Within optB88-vdW//r²SCAN+rVV10, a full inhibitor layer of (diethylamino)trimethylsilane (bound by SiMe3(NEt2) + H* → SiC3H9* + C4H11N) on amorphous HfO$_2$ surface bearing 6.7 OH groups per nm² (1.19 nm² cell, 2.5 molecules per nm²) (remark: r2SCAN+rVV10 missed its lab check on layers' densities and losses; one patch of a glass that a learned potential made) is found to have an average energy change of the reaction per molecule of -1.01 eV and a reaction energy of re-inserting the least stable molecule into the layer of -0.85 eV.